r2SCAN run on RhIrB (Pnma) finished: ρ = 14.41 g/cm3, energy above the convex hull of competing phases = 14 meV atom⁻¹, E_coh per atom = 6.53 eV per atom, DOS(EF) = 0.48 per eV per atom
r2SCAN run on NaAsTeO6 (P-31c) finished: bulk modulus = 74 GPa
PBEsol run on Sc5O7 (31-1) (C2/m) finished: E_vac − EF = 1.63 eV
PBEsol run on YTe3 (Cmcm) finished: room-temperature resistivity = 17.2 μΩ-cm
r2SCAN run on YMoN2 (P-1) finished: atomic volume = 12.0 Å³ per atom
r2SCAN run on LaTi2N2 (Immm) finished: magnetization M = 0.00 μB/atom
HSE06 run on Rb2Mn3Te4 (Ibam) finished: calculated minimum direct band gap = 2.90 eV
anisotropic Eliashberg theory in PBEsol run on Li3La2Ni2 (Cmmm) finished: Tc obtained by solving the anisotropic Eliashberg equations = 2.0 K